- Al$_2$CaSi$_2$ in P-3m1, #164: r²SCAN E$_{form}$ -0.4 eV/atom
- FeSbTi in F-43m, #216: r²SCAN E$_{form}$ -0.4 eV/atom
- CoSeO₄·5H₂O in P-1: r2SCAN+U E$_{form}$ -1.1 eV/atom
- AlCo$_4$Mn$_3$ in I4/mmm, #139: r²SCAN E$_{form}$ -0.2 eV/atom
- Pb$_2$SnSrTe$_4$ in R-3m, #166: HSEsol E$_{form}$ -0.8 eV/atom
- CuZn2InSe4 in Cm: r²SCAN E$_{form}$ -0.7 eV/atom
- BH$_3$Li in P2$_1$/c, #14: r2SCAN+rVV10 E$_{form}$ -0.4 eV/atom
- I$_4$NaSb in P2/c, #13: r2SCAN+rVV10 E$_{form}$ -0.7 eV/atom
- KCo2Se3 in Cmcm: r²SCAN E$_{form}$ -0.6 eV/atom
- CdZn2O3 in Cc: r2SCANh E$_{form}$ -1.5 eV/atom
- In2Te2S in R3m: r2SCAN+rVV10 E$_{form}$ -0.5 eV/atom
- Ca2Pd3Si5 in Ibam: r²SCAN E$_{form}$ -0.7 eV/atom
- FeGe$_2$Mn$_3$ in Ibam, #72: r²SCAN E$_{form}$ -0.2 eV/atom
- CdAl4P4Se in I-4: r²SCAN E$_{form}$ -0.7 eV/atom
- Ba$_2$FeO$_4$ in P2$_1$/c, #14: r²SCAN E$_{form}$ -2.4 eV/atom
- B$_2$Cr$_5$Si in I4/mcm, #140: r²SCAN E$_{form}$ -0.3 eV/atom
- tetragonal GaCu$_2$BSe$_4$ in No. 82: r²SCAN E$_{form}$ -0.4 eV/atom
- In$_2$O$_7$V$_2$ in C2/m, #12: HSE E$_{form}$ -2.1 eV/atom
- Ba$_2$Nb$_2$O$_7$ in Cmcm, #63: r²SCAN E$_{form}$ -3.2 eV/atom
- Ag$_2$PS$_3$ (silver hexathiohypodiphosphate) in P2$_1$2$_1$2$_1$, #19: HSE E$_{form}$ -0.3 eV/atom
- LiCdBO$_3$ (lithium cadmium borate) in P-1, #2: r²SCAN E$_{form}$ -2.1 eV/atom
- (CH6N3)(N3O4) in P-1: r2SCAN+rVV10 E$_{form}$ -0.3 eV/atom
- LiZnP (lithium zinc phosphide) in F-43m, #216: r²SCAN E$_{form}$ -0.7 eV/atom
- YZr3Al8 in R3m: r²SCAN E$_{form}$ -0.6 eV/atom
- MoSeTe in P-3m1, #164: r2SCAN+rVV10 E$_{form}$ -0.5 eV/atom
- Ba$_2$CuIrO$_6$ in I4/m, #87: r²SCAN E$_{form}$ -1.8 eV/atom
- BeLi$_2$S$_4$Si in I-4, #82: r²SCAN E$_{form}$ -1.2 eV/atom
- β1-AlCu$_3$: r²SCAN E$_{form}$ -0.2 eV/atom; vs experimental value: AlCu3 (phase not stated): formation enthalpy = -16.8 kcal/mol, or -0.182 eV/atom (298 K)
- CaRhH3 in Pm-3m: r²SCAN E$_{form}$ -0.7 eV/atom
- NiPt$_8$ in I4/mmm, #139: r²SCAN E$_{form}$ 0.0 eV/atom
- Ca3CoRhO6 in R-3c: r²SCAN E$_{form}$ -2.3 eV/atom
- O'3-NaNiO2 in C2/m: r2SCAN+U E$_{form}$ -1.4 eV/atom